With r2SCAN on HSE06 geometries, we obtain for the N_O-Hf_La complex in hexagonal lanthanum oxide (charge +1, spin 1/2, on the O site with 6 La at a mean 2.73 Å, about C1 symmetry, nucleus: La with 6 O at 2.36 to 2.71 Å and 1 N at 2.75 Å, 2.75 Å from the atom with the most spin) (remark: this charge is never the stable one; the isotropic part lacks core polarization) a ¹³⁹La Fermi contact hyperfine coupling of -12.9 MHz and a ¹³⁹La dipolar hyperfine term A_dip (A∥ = A_iso + 2A_dip) of 1.96 MHz.